Calculated properties

| compound | case | method | remark | result |
|---|---|---|---|---|
| a-InGaZnO (In:Ga:Zn = 4:1:1) | O atom (of a hydroxyl; neighbours Ga at 2.21 Å (which has 5 O), In at 2.22 Å (5 O), In at 2.32 Å (5 O); H at 0.979 Å; 0.98 Å from the defect) at an O vacancy holding two H (charge +2; as one H on metal and a hydroxyl; the missing O was bonded to 3 In; nearest metals In at 2.1 Å, In at 2.1 Å, In at 2.2 Å, In at 3.0 Å and In at 3.5 Å) | r²SCAN | not checked against measurements; a learned potential made the glass; the structure isn't a minimum in HSE06; without the cell's charged background, about 0.2 eV higher per unit of positive charge; with the core hole its sign may differ | initial-state O 1s binding-energy shift (relative to its element's mean in the defect-free film) 1.45 eV; initial-state O 1s binding-energy shift (relative to the same atom without the defect) 1.54 eV |
| amorphous In2O3 (a-In2O3) | O vacancy holding one H (charge +1) | r²SCAN | not checked against measurements; a learned potential made the glass; without the cell's charged background, about 0.2 eV higher per unit of positive charge; with the core hole its sign may differ; some sites include a lasting rearrangement of the glass | initial-state O 1s binding-energy shift (averaged over the O within 4 Å of the defect, relative to the same atoms without it, mean over 21 sites) 0.09 eV; initial-state O 1s binding-energy shift (averaged over the O within 4 Å of the defect, relative to the same atoms without it, lowest of 21 sites) -0.09 eV; initial-state O 1s binding-energy shift (averaged over the O within 4 Å of the defect, relative to the same atoms without it, highest of 21 sites) 0.19 eV |
| a-InGaZnO (In:Ga:Zn = 5:1:6) | O atom (bonded to 3 In and 1 Ga; 3.58 Å from the defect) at interstitial H (charge +1; as a hydroxyl; nearest metals In at 2.6 Å, Zn at 2.7 Å, In at 2.8 Å, In at 2.8 Å and Ga at 2.9 Å) | r²SCAN | not checked against measurements; a learned potential made the glass; without the cell's charged background, about 0.2 eV higher per unit of positive charge; with the core hole its sign may differ | initial-state O 1s binding-energy shift (relative to its element's mean in the defect-free film) 0.47 eV; initial-state O 1s binding-energy shift (relative to the same atom without the defect) -0.04 eV |
| a-InGaZnO (In:Ga:Zn = 3:2:1) | O atom (bonded to 2 In and 1 Ga; 3.13 Å from the defect) at an O vacancy (charge 0; the missing O was bonded to 2 In and 2 Ga; nearest metals Ga at 1.7 Å, Ga at 1.8 Å, In at 2.0 Å, In at 2.4 Å and In at 3.5 Å) | r²SCAN | not checked against measurements; a learned potential made the glass; includes a lasting rearrangement of the glass; with the core hole its sign may differ | initial-state O 1s binding-energy shift (relative to its element's mean in the defect-free film) -0.10 eV; initial-state O 1s binding-energy shift (relative to the same atom without the defect) -0.14 eV |
| amorphous Ga-Zn oxide (Ga:Zn = 1:1) | O atom (bonded to 2 Ga and 1 Zn; 3.52 Å from the defect) at interstitial H (charge +1; as a hydroxyl; nearest metals Zn at 2.4 Å, Zn at 2.4 Å, Zn at 2.6 Å, Ga at 2.7 Å and Zn at 2.7 Å) | r²SCAN | not checked against measurements; a learned potential made the glass; includes a lasting rearrangement of the glass; without the cell's charged background, about 0.2 eV higher per unit of positive charge; with the core hole its sign may differ | initial-state O 1s binding-energy shift (relative to its element's mean in the defect-free film) 0.37 eV; initial-state O 1s binding-energy shift (relative to the same atom without the defect) -0.03 eV |
| a-InGaZnO (In:Ga:Zn = 3:1:2) | O atom (neighbours Ga at 1.89 Å (which has 4 O), In at 2.10 Å (5 O), In at 2.18 Å (6 O), In at 2.33 Å (5 O); 2.7 Å from the defect) at interstitial H (charge -1; as H on metal; nearest metals In at 1.9 Å, In at 2.0 Å, Zn at 2.3 Å, Zn at 2.8 Å and In at 3.2 Å) | r²SCAN | not checked against measurements; a learned potential made the glass; usually not the lowest form at this charge; without the cell's charged background, about 0.2 eV higher per unit of positive charge; with the core hole its sign may differ | initial-state O 1s binding-energy shift (relative to its element's mean in the defect-free film) 0.15 eV; initial-state O 1s binding-energy shift (relative to the same atom without the defect) -0.55 eV |
| amorphous In-Ga oxide (In:Ga = 1:5) | O atom (bonded to 1 In and 2 Ga; 3.42 Å from the defect) at interstitial H (charge +1; as a hydroxyl; nearest metals Ga at 2.4 Å, Ga at 2.5 Å, Ga at 2.7 Å, Ga at 2.7 Å and In at 3.5 Å) | r²SCAN | not checked against measurements; a learned potential made the glass; includes a lasting rearrangement of the glass; without the cell's charged background, about 0.2 eV higher per unit of positive charge; with the core hole its sign may differ | initial-state O 1s binding-energy shift (relative to its element's mean in the defect-free film) -0.56 eV; initial-state O 1s binding-energy shift (relative to the same atom without the defect) -0.02 eV |
| a-InGaZnO (In:Ga:Zn = 1:2:1) | O atom (bonded to 2 In, 1 Ga and 1 Zn; 3.14 Å from the defect) at an O vacancy (charge +2; the missing O was bonded to 2 Ga and 1 Zn; nearest metals Zn at 2.1 Å, Ga at 2.3 Å, Ga at 2.9 Å, Ga at 3.0 Å and Zn at 3.7 Å) | r²SCAN | not checked against measurements; a learned potential made the glass; without the cell's charged background, about 0.2 eV higher per unit of positive charge; with the core hole its sign may differ | initial-state O 1s binding-energy shift (relative to its element's mean in the defect-free film) -0.06 eV; initial-state O 1s binding-energy shift (relative to the same atom without the defect) 0.07 eV |
| indium gallium oxide (amorphous, 2 In per 1 Ga) | O atom (neighbours Ga at 1.83 Å (which has 4 O), In at 2.10 Å (6 O), In at 2.40 Å (5 O); 2.37 Å from the defect) at interstitial H (charge -1; as H on metal; nearest metals In at 1.9 Å, In at 2.0 Å, In at 2.3 Å, Ga at 3.2 Å and In at 3.3 Å) | r²SCAN | not checked against measurements; a learned potential made the glass; usually not the lowest form at this charge; without the cell's charged background, about 0.2 eV higher per unit of positive charge; with the core hole its sign may differ | initial-state O 1s binding-energy shift (relative to its element's mean in the defect-free film) -0.65 eV; initial-state O 1s binding-energy shift (relative to the same atom without the defect) -0.96 eV |
| amorphous In-Ga-Zn oxide (In:Ga:Zn = 1:3:6) | O atom (neighbours Zn at 1.90 Å (which has 4 O), Zn at 1.93 Å (4 O), Zn at 2.06 Å (4 O), Ga at 2.06 Å (5 O); 3.17 Å from the defect) at interstitial H (charge -1; as H on metal; nearest metals Zn at 1.7 Å, Zn at 1.9 Å, Zn at 2.0 Å, Zn at 3.1 Å and Zn at 3.4 Å) | r²SCAN | not checked against measurements; a learned potential made the glass; usually not the lowest form at this charge; includes a lasting rearrangement of the glass; without the cell's charged background, about 0.2 eV higher per unit of positive charge; with the core hole its sign may differ | initial-state O 1s binding-energy shift (relative to its element's mean in the defect-free film) -0.19 eV; initial-state O 1s binding-energy shift (relative to the same atom without the defect) 0.46 eV |
| amorphous In-Ga oxide (In:Ga = 1:2) | O atom (bonded to 1 In and 3 Ga; 2.91 Å from the defect) at an O vacancy holding one H (charge +1; as H on metal; the missing O was bonded to 3 In and 1 Ga; nearest metals Ga at 1.9 Å, In at 2.1 Å, In at 2.3 Å, In at 2.7 Å and In at 3.6 Å) | r²SCAN | not checked against measurements; a learned potential made the glass; without the cell's charged background, about 0.2 eV higher per unit of positive charge; with the core hole its sign may differ | initial-state O 1s binding-energy shift (relative to its element's mean in the defect-free film) 0.10 eV; initial-state O 1s binding-energy shift (relative to the same atom without the defect) 0.04 eV |
| low-density amorphous structure of InGaZnO4 at 4.75 grams per cubic centimetre | O atom (neighbours Ga at 1.84 Å (which has 4 O), In at 2.12 Å (3 O), Zn at 2.13 Å (4 O), In at 2.21 Å (6 O); 3.18 Å from the defect) at an O vacancy holding one H (charge -1; as H on metal; the missing O was bonded to 3 In; nearest metals In at 1.7 Å, In at 1.7 Å, In at 2.2 Å, Zn at 3.1 Å and Zn at 3.3 Å) | r²SCAN | not checked against measurements; a learned potential made the glass; it may ionize in a larger cell; metals trap two of the electrons, and in HSE06 such forms are almost never as stable as charge +1; without the cell's charged background, about 0.2 eV higher per unit of positive charge; with the core hole its sign may differ | initial-state O 1s binding-energy shift (relative to its element's mean in the defect-free film) -0.35 eV; initial-state O 1s binding-energy shift (relative to the same atom without the defect) -0.58 eV |